DFT results

| compound | case | theory | remark | result |
|---|---|---|---|---|
| vapor-phase conversion of WBr5 and BCl3 into WBr4Cl and BBrCl2 by exchange of ligands | - | ωB97X-D3(BJ) | - | W-Br distance (reacting bond in the first reactant) 2.39 Å; W-Br Mayer bond order (reacting bond in the first reactant) 1.20; Hirshfeld charge on the W in the first reactant 0.39 e; B-Cl distance (reacting bond in the second reactant) 1.74 Å; B-Cl Mayer bond order (reacting bond in the second reactant) 1.33; Hirshfeld charge on the B in the second reactant 0.16 e |
| Si0.5Ge0.5(100), with OH on each dimer's Si and H on its Ge, on alternate sides of the row | band of the antisymmetric C-H stretch of CH3 bonded to N (the lower in wavenumber of 2 such; 8 modes per cell) at the reacting site after the step O-H* + Hf(NMe2)4 → O-Hf(NMe2)3* + HNMe2, cell area 1.2 nm² | rev-vdW-DF2 | one random arrangement of the alloy; the product may have lower forms | mean length of the stretching bonds 1.110 Å |
| amorphous GaZnO_x (Ga/Zn = 1/2) | O atom (bonded to 1 Ga and 2 Zn; 3.60 Å from the defect) at interstitial H (charge +1; as a hydroxyl; nearest metals Zn at 2.4 Å, Zn at 2.5 Å, Ga at 2.6 Å, Zn at 2.7 Å and Ga at 3.4 Å) | DFT-r2SCAN | not checked against measurements; a learned potential made the glass; includes a lasting rearrangement of the glass; without the cell's charged background, about 0.2 eV higher per unit of positive charge; with the core hole its sign may differ | initial-state O 1s binding-energy shift (relative to its element's mean in the defect-free film) -0.51 eV; initial-state O 1s binding-energy shift (relative to the same atom without the defect) -0.07 eV |
| TiSi2 (Strukturbericht C54), (131) twin boundary, Ta on Si site | lowest-energy configuration, one solute atom per 0.73 nm² of boundary, a the shortest and c the longest lattice vector | DFT-r2SCAN | - | shortest Ta-Si distance from the solute 2.49 Å; shortest Ta-Ti distance from the solute 2.77 Å; Bader charge of the Ta solute 0.62 e; Voronoi volume of the Ta solute 15.3 Å³ |
| clean Au(111) | ordered monolayer of the phosphonic acid C11H26NO3P (R-PO(OH)2 → RPO3H* + ½ H2, R = 11-aminoundecyl), 3.43 molecules/nm², 1 per cell | r2SCAN+rVV10 on rev-vdW-DF2 geometries | not checked against measurements; without the herringbone reconstruction | reaction energy per molecule (from the uncoated surface and the gas, negative if favourable) -1.49 eV; work function of the uncoated surface 5.26 eV |
| baddeleyite (ZrO2) | Mg_Zr-Ge_Zr pair, charge -1, spin 1/2, about C1 symmetry, nucleus: Zr with 7 O at 2.09 to 2.21 Å, 3.12 Å from the atom with the most spin | DD-PBE0 on HSE06 geometries | this charge is never the stable one; the isotropic part lacks core polarization | axial ⁹¹Zr hyperfine coupling b (A∥ = a + 2b) 0.22 MHz |
| Ru(0001) with 1 ML of H in fcc sites | C atom (in a molecule with no bond to the surface; bonded to H, 2 C and Hf; one of 5 alike) of intact adsorbed HfCp(NMe2)3, θ = 0.99 nm⁻² | r2SCAN on r2SCAN+rVV10 geometries | at best metastable, as a reacted form is lower; the hole is probably overscreened in this small cell; a charge-transfer final state, so the main line may lie higher | Bader charge of C (with the core hole, counting its charge) -1.30 e; adsorbate's gain of Bader electrons with the core hole (which overstates the charge transfer) 0.46 |
| amorphous In-Ga-Zn oxide (In:Ga:Zn = 1:3:2) | O atom (bonded to 1 In, 1 Ga and 2 Zn; 3.66 Å from the defect) at an O vacancy holding one H (charge -1; as H on metal; the missing O was bonded to 2 Ga and 2 Zn; nearest metals Ga at 1.8 Å, Zn at 2.2 Å, Ga at 2.4 Å, Zn at 3.3 Å and Ga at 3.6 Å) | LAK on r2SCAN geometries | such values missed their lab check; a learned potential made the glass; metals trap two of the electrons, and in HSE06 such forms are almost never as stable as charge +1 | quadrupole coupling C_Q of ¹⁷O 3.25 MHz |